Simulation summary

Q: What does DFT (r2SCAN) give for barium strontium hafnium oxide (BaSrHf2O6) in Imm2?
A: The ρ_calc is 7.95 g cm⁻³, the formation energy ΔEcp relative to the most competing phases is 13 meV/atom and the E_coh is 7.00 eV per atom.

Task: estimate the DFT (r2SCAN) result for Na2GeS3 in P21/c.
Answer: ρ_calc 2.53 g cm⁻³, formation energy ΔEcp relative to the most competing phases -13 meV/atom and E_coh 3.48 eV per atom
Experiment gives Na2GeS3 (P21/c) a density of 2.51 g/cm³ (monoclinic).

Task: estimate the DFT (r2SCAN) result for strontium bismuth tantalum oxide (Sr2BiTaO6) in P21/c.
Answer: ρ_calc 7.48 g cm⁻³ and E_coh 5.86 eV per atom

Task: estimate the r2SCAN+rVV10 result for S3SiSr in Cmce.
Answer: ρ_calc 2.75 g cm⁻³, formation energy ΔEcp relative to the most competing phases 23 meV/atom and E_coh 4.69 eV per atom

Task: estimate the DFT (r2SCAN) result for lithium silver boride (Li2AgB) in P3m1.
Answer: ρ_calc 3.92 g cm⁻³ and N(EF) 0.222 per eV per atom

Q: What does r2SCAN+rVV10 give for K2Na2ZnSb2 in R-3m?
A: The ρ_calc is 2.86 g cm⁻³, the formation energy ΔEcp relative to the most competing phases is 81 meV/atom and the E_coh is 2.10 eV per atom.

Q: What does DFT (r2SCAN) give for tantalum germanide (Ta3Ge2) in P4/mbm?
A: The ρ_calc is 13.88 g cm⁻³, the formation energy ΔEcp relative to the most competing phases is 78 meV/atom, the E_coh is 6.61 eV per atom and the N(EF) is 0.52 per eV per atom.

Task: estimate the DFT (r2SCAN) result for bismuth scandium oxide (BiScO4) in P2/c.
Answer: ρ_calc 6.97 g cm⁻³, formation energy ΔEcp relative to the most competing phases 23 meV/atom and E_coh 5.08 eV per atom

Task: estimate the DFT (r2SCAN) result for iron tin antimonide (Fe3Sn2Sb) in P6/mmm.
Answer: ρ_calc 7.84 g cm⁻³, formation energy ΔEcp relative to the most competing phases 78 meV/atom, E_coh 3.77 eV per atom and N(EF) 0.44 per eV per atom

Task: estimate the DFT (r2SCAN) result for Li2MgTiO4 in C2.
Answer: ρ_calc 3.48 g cm⁻³ and formation energy ΔEcp relative to the most competing phases 23 meV/atom

Q: What does DFT (r2SCAN) give for thorium rhodium boride (ThRh3B) in P-6m2?
A: The ρ_calc is 11.79 g cm⁻³, the formation energy ΔEcp relative to the most competing phases is 248 meV/atom, the E_coh is 6.37 eV per atom and the N(EF) is 0.37 per eV per atom.

Task: estimate the r2SCAN+rVV10 result for rubidium calcium antimonide (RbCaSb) in P4/nmm.
Answer: ρ_calc 3.40 g cm⁻³, formation energy ΔEcp relative to the most competing phases -98 meV/atom and E_coh 2.94 eV per atom

Task: estimate the DFT (r2SCAN) result for intermetallic LaSn in Cmcm.
Answer: ρ_calc 6.61 g cm⁻³ and N(EF) 0.73 per eV per atom

Q: What does DFT (r2SCAN) give for yttrium aluminum silicide (Y2AlSi2) in Immm?
A: The ρ_calc is 4.26 g cm⁻³, the formation energy ΔEcp relative to the most competing phases is -14 meV/atom, the E_coh is 5.01 eV per atom and the N(EF) is 0.46 per eV per atom.

Q: What does DFT (PBE) give for AsNa2PPt in Cmcm?
A: The ρ_calc is 5.28 g cm⁻³, the formation energy ΔEcp relative to the most competing phases is 117 meV/atom, the E_coh is 3.23 eV per atom and the N(EF) is 0.41 per eV per atom.

Task: estimate the r2SCAN+rVV10 result for tin(IV) pyrophosphate (SnP2O7) in R-3.
Answer: ρ_calc 3.58 g cm⁻³, formation energy ΔEcp relative to the most competing phases 7 meV/atom and E_coh 5.32 eV per atom

Q: What does r2SCAN+rVV10 give for Cs3K2ThP3 in C2/m?
A: The ρ_calc is 3.85 g cm⁻³, the formation energy ΔEcp relative to the most competing phases is -8 meV/atom and the E_coh is 3.06 eV per atom.

Task: estimate the r2SCAN+rVV10 result for thallium barium tin telluride (Tl2BaSnTe4) in I-42m.
Answer: ρ_calc 6.95 g cm⁻³, formation energy ΔEcp relative to the most competing phases 0 meV/atom and E_coh 3.32 eV per atom

Q: What does r2SCAN+rVV10 give for potassium hexafluoroarsenate (KAsF6) in F-43m?
A: The ρ_calc is 2.95 g cm⁻³, the formation energy ΔEcp relative to the most competing phases is 46 meV/atom and the E_coh is 3.81 eV per atom.

Task: estimate the DFT (r2SCAN) result for niobium molybdenum nitride (NbMo2N) in P4/nmm.
Answer: ρ_calc 9.39 g cm⁻³, formation energy ΔEcp relative to the most competing phases 7 meV/atom, E_coh 6.29 eV per atom and N(EF) 0.30 per eV per atom

Task: estimate the vdW-DF3-opt2 result for mercury niobium fluoride (Hg2NbF6) in C2/m (nonmagnetic calculation).
Answer: ρ_calc 6.57 g cm⁻³ and N(EF) 0.049 per eV per atom

Task: estimate the DFT (r2SCAN) result for AgPbTeI in P3m1.
Answer: ρ_calc 6.67 g cm⁻³, formation energy ΔEcp relative to the most competing phases 45 meV/atom and E_coh 2.71 eV per atom

Q: What does DFT (r2SCAN) give for intermetallic Pt2Cu2Zn in I4/mmm?
A: The ρ_calc is 14.56 g cm⁻³, the E_coh is 4.46 eV per atom and the N(EF) is 0.289 per eV per atom.

Task: estimate the r2SCAN+rVV10 result for HfPb3S7Si in P-3.
Answer: ρ_calc 5.45 g cm⁻³, formation energy ΔEcp relative to the most competing phases 88 meV/atom and E_coh 4.45 eV per atom